First-principles data

crystal  symmetry  case  method  remark  result
Al8P5BiAs2  Pm  -  DFT-PBEsol  -  volume 22.2 Å³/atom
strontium magnesium iridium germanide SrMgIrGe$_2$  I$\bar{4}$m2  point defect Va$_\text{Ir}^{0}$, cell size N$_{atoms}$ = 25  DFT-PBEsol  -  density of states within about 0.4 eV of the Fermi level 0.528 states/eV per atom
copper zirconium fluoride Cu$_2$ZrF$_8$  I422  (101) surface plane, 4.7 Å thick  r²SCAN+D3(BJ)-ATM  -  ionization potential 7.72 eV
Y$_4$Si$_3$GeO$_{14}$  P2$_1$  -  SevenNet-0+D3(BJ) (machine-learned potential)  -  shear modulus (Hill average) 59.51 GPa; Young's modulus (Hill average) 156.9 GPa; highest zone-centre vibration of the computed cell 985.1 cm⁻¹; energy of mixing from Y2Ge2O7 and Y2Si2O7 in the P43212 structure 2.664 meV/atom; Poisson's ratio (Hill average) 0.319; longitudinal speed of sound in a polycrystal 7.103 km/s
sodium nickel fluoride NaNiF$_3$  Cmcm  point defect Va$_\text{F}^{0}$ (site 1 of 2), cell size N$_{atoms}$ = 30  mBJ  not the ground state  net spin moment of the cell 11 μB; largest spin moment on one atom 1.865 μB
Rb$_2$TcBr$_2$I$_4$(001)  C2/m  6.3 Å thick  DFT (r2SCAN)  doubtful: a label or description may not fit the structure that was computed  surface energy 0.08 J/m2
Pu$_2$O$_2$S  P$\bar{3}$m1  point defect Va$_\text{S}^{0}$, cell size N$_{atoms}$ = 30  DFT-PBEsol  -  mean outward shift of the defect site's first shell of neighbours 0.085 Å; largest shift of a host atom 0.085 Å
tetragonal YC$_2$  -  point defect Cl$_\text{C}$, 1 in every 16 substituted  DFT (r2SCAN)  -  density of states within about 0.4 eV of the Fermi level 0.240 states/eV per atom
Ti2FePt2CuAl2  P-4m2  Ag substituting for Cu, 1 in 4  DFT (r2SCAN)  -  density of states within about 0.4 eV of the Fermi level 0.473 states/eV per atom; spin polarisation near the Fermi level 9.74 %; net spin moment of the cell 7.053 μB; largest spin moment on one atom 2.142 μB
AuGaS2  R-3m  N substituting for S, 1 in 14  MACE-MPA-0 (machine-learned potential)  -  substitution energy 1.78 eV
D03 Mg3Y  Fm-3m  neutral Mg vacancy (next to 8 Mg), 32-atom cell, Y-rich  mBEEF  doubtful  formation energy 1.61 eV
Ti4CO3  Pm-3m  -  DFT (r2SCAN)  -  bulk modulus 248 GPa
molybdenum phosphide MoP  P3m1  point defect Zr$_\text{Mo}$, 1 in every 18 substituted  PET-MAD-S 1.6 (machine-learned potential)  -  substitution energy -0.93 eV
TaPd$_7$ intermetallic  C2/m  -  DFT (r2SCAN)  -  lattice constant a 5.588 Å; lattice constant b 5.588 Å; lattice constant c 8.224 Å
TeSeO$_4$  Ima2  -  DSH  -  median energy of the optical transitions 8.743 eV
RuCo$_2$CuAl$_4$ intermetallic  P4/mmm  point defect Va$_\text{Co}^{0}$ (site 1 of 2), cell size N$_{atoms}$ = 32  DFT (r2SCAN)  -  density of states within about 0.4 eV of the Fermi level 0.299 states/eV per atom
TaRh$_2$ intermetallic  P6$_3$/mmc  point defect Va$_\text{Rh}^{0}$ (11-fold site), cell size N$_{atoms}$ = 36  r²SCAN+SOC  -  density of states within about 0.4 eV of the Fermi level 0.657 states/eV per atom
CaPtSn intermetallic  P$\bar{6}$2m  (10$\bar{1}$0) surface plane, 6.4 Å thick  HSE12s  doubtful: it includes the strain energy of another functional's geometry  surface energy 0.92 J/m2
iron bismuth oxide FeBi$_2$O$_6$  P4$_2$/mnm  point defect Sb$_\text{Bi}$, 1 in every 8 substituted  MVS  -  density of states within about 0.4 eV of the Fermi level 0.269 states/eV per atom; spin polarisation near the Fermi level 6.37 %; net spin moment of the cell 15.14 μB; largest spin moment on one atom 3.604 μB
LaYBi intermetallic  I4/mmm  -  DFT (r2SCAN)  -  theoretical band gap 0.00 eV
CaLa$_2$Pd intermetallic  Pnma  (110) surface plane, 9.0 Å thick  r²SCAN+rVV10+SOC  doubtful: it includes the strain energy of another functional's geometry  surface energy 1.09 J/m2
SrMg$_9$Ag$_2$ intermetallic  P6/mmm  -  DFT (r2SCAN)  -  lattice constant a 9.659 Å; lattice constant c 3.512 Å
Nb$_2$Mo$_2$CN$_3$  P2/m  point defect P$_\text{N}$ (site 2 of 3), 1 in every 12 substituted  DFT-PBEsol  -  density of states within about 0.4 eV of the Fermi level 0.317 states/eV per atom
Sn4Ge3Si9  Pm  In substituting for Sn (next to 2 Si and 2 Sn), 1 in 8  PET-OMat-S (machine-learned potential)  -  substitution energy 0.38 eV